According to HSE06 on r²SCAN geometries, an H atom (neighbours Ga at 1.57 Å (which has 3 O); nearest O at 2.46 and 2.60 Å) at an O vacancy holding one H (charge 0; as H on metal; the missing O was bonded to 2 In and 1 Ga; nearest metals Ga at 2.1 Å, Ga at 2.3 Å, In at 2.5 Å, In at 2.7 Å and In at 3.4 Å) in amorphous InGaZnO4 (remark: not checked against measurements; a learned potential made the glass; it may ionize in a larger cell; this form is never the stable one in HSE06) has a ¹H isotropic hyperfine coupling constant of 15.4 MHz, a ¹H hyperfine coupling tensor principal component (smallest in magnitude) of 14.7 MHz, a principal value of A(¹H) with the second-largest magnitude of 14.9 MHz and a largest-magnitude principal value of the ¹H hyperfine tensor of 16.6 MHz.